First-principles data

With PBE+U, we obtain for CrBO3 in R-3c (spins ferromagnetic) a total magnetic moment per atom of 0.60 Bohr magnetons per atom.
With DFT (r2SCAN), we obtain for Li3Ge in Fm-3m (remark: doubtful) a DOS near E$_{F}$ (about ±0.2 eV) of 0.323 states/eV per atom.
Calculations on ZrN in Fm-3m (on the lattice of TiN) with DFT (PBEsol) yield a stiffness matrix element C44 of 130.8 GPa.
Calculations on TlMnZr2F11 in C2/m with PBE+U yield a maximum site-projected spin moment of 4.700 Bohr magnetons.
Calculations on ZrTe$_{2}$ in Cmc2$_{1}$ with PET-MAD-S 1.6 (machine-learned potential) (remark: doubtful: it includes the strain energy of another functional's geometry) yield a total energy with respect to the Cmce structure of -4.97 meV/atom.
With HSE06@PBE, we obtain for SnC in P63mc (+4.5% shear strain between [1-100] and [11-20]) a theoretical minimum direct band gap of 1.437 eV.
Calculations on AlSb in P63/mmc with DFT (r2SCAN) yield a DOS near E$_{F}$ (about ±0.2 eV) of 0.310 states/eV per atom, a mean carrier speed at the Fermi energy of 8.489 10⁵ m/s and an E − E$_{ZB}$ of 285.6 meV/atom.
Calculations on cubic BaTiO$_{3}$ (+1.5% uniaxial strain along [110], other dimensions held) with DFT (PBEsol) (remark: doubtful) yield an orientationally averaged effective hole mass (harmonic average) of 1.110 m0.